Within r²SCAN, Pb4SnSe2STe2 in Amm2 (remark: doubtful: the cell and its end members may not have kept one structure) is found to have a mixing energy relative to Pb4SnSe3Te2 and Pb4SnS3Te2 in the I4mm structure of 4.472 meV atom⁻¹.